First-principles data

- HfScSi in P6_3/mmc, #194, (11-20) face, slab thickness = 4.7 Å: optB88-vdW density of states N(E) averaged over approximately EF ± 0.2 eV 1.233 states/eV per atom
- B2FeNi in Pmn2_1, #31, (010) face, slab thickness = 5.1 Å: BLYP density of states N(E) averaged over approximately EF ± 0.2 eV 1.048 states/eV per atom
- Ca2N in R-3m, #166, (11-20) face, slab thickness = 5.3 Å: PBEsol density of states N(E) averaged over approximately EF ± 0.2 eV 0.612 states/eV per atom
- MnFePdNi in Ama2, (100) surface, 8.6 Å film: PBE density of states N(E) averaged over approximately EF ± 0.2 eV 0.779 states/eV per atom, spin polarization P close to the Fermi level -51.02 %, maximum atom-resolved spin moment 3.762 Bohr magnetons
- CoNiGeSi in Pmn21: PBE density of states N(E) averaged over approximately EF ± 0.2 eV 0.388 states/eV per atom
- CNNbTi in R3m, #160: PBEsol density of states N(E) averaged over approximately EF ± 0.2 eV 0.340 states/eV per atom
- Ti, (10-10) film, about 10 Å thick, with Nb for the outermost Ti: PBE density of states N(E) averaged over approximately EF ± 0.2 eV 1.690 states/eV per atom
- N4Ti3Zr in R-3m, #166, (11-20) face, slab thickness = 7.7 Å: r2SCAN density of states N(E) averaged over approximately EF ± 0.2 eV 0.467 states/eV per atom